Formula; Method; Remark; Activation energy of diffusion, E_a, with any defect formation energy included [eV]
lattice diffusion of F in Rh; RPBE+D4; the same calculation in r2SCAN missed its lab check; 2.59